We ran r²SCAN on Zn₅Ge in Cmmm, orthorhombic and found that its real dielectric function ε1(633 nm) is -38 and its imaginary part of the relative permittivity at 633 nm is 27. When SrAg₂AuIn in Imm2, orthorhombic is calculated with r²SCAN, the real dielectric function ε1(633 nm) is -16 and the imaginary part of the relative permittivity at 633 nm is 11. When BaIn4Ga3 in P4/mmm is calculated with r²SCAN, the real dielectric function ε1(633 nm) is -3.9 and the imaginary part of the relative permittivity at 633 nm is 28. When Sc₂Ru₃Cu in R3̄m, rhombohedral is calculated with r²SCAN, the real dielectric function ε1(633 nm) is -12 and the imaginary part of the relative permittivity at 633 nm is 32.